## MoO(C<sub>6</sub>H<sub>6</sub>)(ads) → MoO(ads) + C<sub>6</sub>H<sub>6</sub>(ads) on Mo(111)
r2SCAN+rVV10//rev-vdW-DF2 results
remark: the same calculation in rev-vdW-DF2 missed its lab check; no saddle, as the path falls straight to the products
energy of the proposed path's top above the adsorbed reactant: 0.67 eV

## SiO(ads) → O(ads) + Si(ads) on Ru(0001) with 15.7 Si atoms per nm² preadsorbed, 1.02 nm² surface supercell
optB88-vdW//rev-vdW-DF2 results
remark: the same calculation in rev-vdW-DF2 missed its lab check on clean surfaces' barriers; the layer is metastable; a lower path, on which other bonds change too, may exist; no saddle was found on the path
energy of the proposed path's top above the adsorbed reactant: 0.90 eV
energy of the proposed path's top above the separately adsorbed products: 0.63 eV
energy of the proposed path's top relative to the gas-phase reactant: -1.73 eV
energy of the proposed path's top less that on the clean surface, both relative to the gas: 0.36 eV

## the reaction Al(CH3)2(Cp)* → Al(CH3)(Cp)* + CH3* on Al/Co-terminated CoAl(110)
r2SCAN+rVV10//rev-vdW-DF2 results
remark: the same calculation in rev-vdW-DF2 missed its lab check; no saddle, as the path falls straight to the products; the slab's lower magnetic state isn't used
energy of the proposed path's top above the adsorbed reactant: 0.07 eV
energy of the proposed path's top relative to the gas-phase reactant: -2.34 eV

## SiCl<sub>2</sub>N(CH<sub>3</sub>)<sub>2</sub>(ads) → N(CH<sub>3</sub>)<sub>2</sub>(ads) + SiCl<sub>2</sub>(ads) on hexagonal MoSi<sub>2</sub>(10-11) (Si termination)
RPBE//rev-vdW-DF2 results
remark: no saddle was found on the path
energy of the proposed path's top above the adsorbed reactant: 0.45 eV